Calculated properties

When ordered Ag$_{2}$Te$_{0.75}$Se$_{0.25}$ (P1) is calculated with DFT-HSE06 (remark: doubtful: it includes the strain energy of another functional's geometry), the ΔH$_{mix}$ relative to Ag$_{2}$Te (P212121) and Ag$_{2}$Se (P212121) is 3.506 meV atom⁻¹.